Calculated properties

Q: What does AM05 give for HfSi7C8 [P3m1] (remark: doubtful: it includes the strain energy of another functional's geometry)?
A: The formation energy from the elements is -0.17 eV/atom.

Q: What does PET-MAD-S 1.6 (machine-learned potential) give for CaHgF3 [R3c]?
A: The formation energy from the elements is -2.82 eV/atom.

Q: What does LDA give for PbFe2ZrO6 [R3] (remark: doubtful: it includes the strain energy of another functional's geometry)?
A: The formation energy from the elements is -2.11 eV/atom.

Q: What does PBEsol give for BaNbS3 [P6_3/mmc]?
A: The formation energy from the elements is -1.56 eV/atom.

Task: estimate the r2SCAN result for Ba3CaSb2O [P4/mmm] (remark: doubtful: it includes the strain energy of another functional's geometry).
Answer: formation energy from the elements -1.36 eV/atom

Task: estimate the PBEsol result for HfSi4Ge5 [I-4m2] (remark: doubtful: it includes the strain energy of another functional's geometry).
Answer: formation energy from the elements 0.18 eV/atom

Q: What does r2SCAN give for KInF4 [I-4m2] (remark: doubtful: it includes the strain energy of another functional's geometry)?
A: The formation energy from the elements is -2.73 eV/atom.

Task: estimate the PET-OMat-S (machine-learned potential) result for a sheet of TiSSe.
Answer: formation energy from the elements -1.09 eV/atom

Task: estimate the rev-vdW-DF2 result for In2PBr [P-6m2].
Answer: formation energy from the elements -0.22 eV/atom

Task: estimate the PET-OMat-S (machine-learned potential) result for MnFe3Pd4 [I4/mmm].
Answer: formation energy from the elements -0.07 eV/atom

Q: What does r2SCAN give for alpha-ZrSi [Pnma]?
A: The formation energy from the elements is -0.98 eV/atom.
Experiment gives ZrSi (Pnma) a formation enthalpy of -37 kcal/mol (FeB type, 298 K).

Q: What does SevenNet-l3i5 (machine-learned potential) give for GaYBN3 [P3m1]?
A: The formation energy from the elements is -0.40 eV/atom.